First-principles data

| formula | symmetry | method | remark | heat of formation [eV per atom] |
|---|---|---|---|---|
| trigonal Al2NP | P3m1 | optB86b-vdW | - | -0.79 |
| tetragonal ordered Sn0.5Ge0.25Si0.25 | P-4m2 | PBE+D3 | - | 0.10 |
| tetragonal VSr2GaO6 | P4/mmm | DFT (PBEsol) | - | -2.74 |
| monoclinic ordered ReS1.25Se0.75 | Pm | vdW-DF-cx | doubtful: it includes the strain energy of another functional's geometry | -0.39 |
| orthorhombic ordered Hf1.5Zr0.5N | Amm2 | PET-OMAD-S (machine-learned potential) | - | -1.40 |
| Mn6Ni8Au8Si7 | Fm-3m | DFT (PBE) | - | -0.12 |
| monoclinic Ge4SSeTe2 | C2/m | revPBE | doubtful: it includes the strain energy of another functional's geometry | -0.05 |
| orthorhombic ZnCaAsI | Pmm2 | PBE+D3(BJ) | - | -0.73 |